Calculated properties

Formula	Symmetry	Case	lab value	Method	Remark	Result
(112̄0)-oriented Hg₂ZnS₂Se surface	P3m1, #156	6.2 Å film	-	DFT (LDA)	-	calculated band gap 1.08 eV
ScGaIn2O6	R3	-	-	WC	-	CBM effective mass 0.28 m_0
Ge₂BiSb₃Te₈	Pm, #6	nanosheet, 1 layer	-	rev-vdW-DF2	-	hole effective mass (harmonic mean over directions) 0.416 m_0
B1 PbS	-	-	formation enthalpy = -100 kJ/mol (298 K)	DFT-r2SCAN	doubtful: it includes the strain energy of another functional's geometry	ΔE_f -0.70 eV per atom
HfZr₅N₆	C2/m, #12	neutral N interstitial (Nᵢ), 24-atom cell	-	DFT-PBEsol	-	maximum atomic displacement in the host lattice 0.301 Å
HfZrO₄	P2₁/m, #11	-	-	HSE06@PBE	-	calculated min. direct gap 6.383 eV
YAlO₃	R3̄c, #167	-	YAlO3 (perovskite, Pnma): formation enthalpy = -1813.4 kJ/mol (298 K)	SevenNet-l3i5 (machine-learned potential)	-	ΔE_f -3.28 eV per atom
(0001)-oriented TiTa₂ surface	P3̄m1, #164	11.3 Å film	-	SevenNet-0 (machine-learned potential)	-	surface energy 2.65 J/m2
MoFe2B4	Immm	-	-	DFT-PBEsol	-	DOS within ~0.2 eV of E_F 0.537 states/eV per atom; spin polarisation in the vicinity of the Fermi level -62.85 %; highest spin moment of any atom 0.724 μB
(0 1 0)-oriented ScTiN₂ surface	Pmmn, #59	8.8 Å film	-	DFT-PBE	-	average nearest-neighbor distance 2.104 Å; vertical distance between the film's topmost and bottommost nuclei 6.609 Å; shortest interatomic distance d_min 1.970 Å
Ti₂InN₃	P3̄m1, #164	-	-	rVV10	-	DOS within ~0.4 eV of E_F 0.292 states/eV per atom
(1 0 0)-oriented HfNiSi₂ surface	Pmn2₁, #31	7.7 Å film	-	DFT-r2SCAN	doubtful: it includes the strain energy of another functional's geometry	surface energy 1.43 J/m2